{"compound": "Sc6YGa3N10", "space_group": "Amm2", "method": "DFT (PBEsol)", "ΔE_f [eV per atom]": -1.43}
{"compound": "(11-20) Ge3C surface", "space_group": "No. 160", "system": "3.6 Å film", "method": "DFT (PBE)", "CBM depth below vacuum [eV]": 4.00}
{"compound": "Ga6Se3TeS2", "system": "sheet", "method": "PW91", "remark": "doubtful", "CBM depth below vacuum [eV]": 3.37}
{"compound": "Lu3GaO6", "space_group": "No. 148", "method": "r2SCAN meta-GGA", "lattice constant a [Å]": 9.155, "lattice constant c [Å]": 10.54}
{"compound": "(11-20) wurtzite copper monochloride surface", "system": "7.5 Å film", "method": "PBE+D3(BJ)", "CBM depth below vacuum [eV]": 3.91}
{"compound": "MnP-type PdGe", "space_group": "Pnma", "system": "(001) surface, 12.4 Å film", "method": "DFT (PBE)", "remark": "doubtful: it includes the strain energy of another functional's geometry", "surface energy per unit area [J/m^2]": 1.17}
{"compound": "B20 rhodium monogermanide", "space_group": "No. 198", "system": "Vac_Ge^0 defect, 32-atom cell, Rh-rich", "method": "r2SCAN meta-GGA", "E_f [eV]": 0.82}
{"compound": "In5AlP6", "space_group": "P-4m2", "system": "O substituting for P (site 2 of 3), 1 in 12", "method": "PBE+D3(BJ)", "remark": "doubtful: it includes the strain energy of another functional's geometry", "substitutional energy [eV]": -1.07}
{"compound": "Hf (hafnium metal)", "space_group": "No. 225", "system": "(110) facet, 4.7 Å film", "method": "rSCAN", "workfunction [eV]": 3.53, "experiment": "Hf (P63/mmc): work function = 3.62 eV"}
{"compound": "Ga2TeSe", "space_group": "P63mc", "method": "PBE+D3(BJ)", "bulk modulus B [GPa]": 29}
{"compound": "(001) rock-salt stannous selenide surface", "space_group": "No. 225", "system": "11.9 Å film", "method": "DFT (PBEsol)", "surface energy per unit area [J/m^2]": 0.21}
{"compound": "TaNbSe2Te2", "space_group": "No. 187", "system": "Bi_Se defect, 1 in 8", "method": "r²SCAN+rVV10", "remark": "doubtful", "density of states N(E) averaged over approximately E_F ± 0.4 eV [states/eV per atom]": 0.773}
{"compound": "(110) RuTi surface", "space_group": "No. 221", "system": "12.8 Å film", "method": "DFT-LDA", "density of states N(E) averaged over approximately E_F ± 0.2 eV [states/eV per atom]": 0.613}
{"compound": "Pb4SSeTe2", "space_group": "P-1", "system": "neutral Se-on-Pb antisite (next to 1 S, 2 Se and 3 Te), 32-atom cell", "method": "DFT (PBE)", "average outward movement of the atoms coordinating the defect site [Å]": 0.017, "maximum host-atom displacement [Å]": 0.387}
{"compound": "Sb2SeTe2", "space_group": "No. 166", "method": "PBE+D3(BJ)", "V/N [Å³/atom]": 29.6}
{"compound": "ThGeO4 (thorium orthogermanate)", "space_group": "No. 141", "method": "r2SCAN meta-GGA", "theoretical largest gap near E_F [eV]": 4.705, "theoretical electronic gap between occupied and empty levels [eV]": 4.705}